{"compound": "Sc-Ta-Ru compound ScTaRu", "space_group": "Pmmm", "method": "r²SCAN", "formation energy [eV/atom]": -0.34}
{"compound": "Pb3Ge3Si2", "space_group": "R3m", "method": "revTPSS", "remark": "doubtful: it includes the strain energy of another functional's geometry", "formation energy [eV/atom]": 0.29}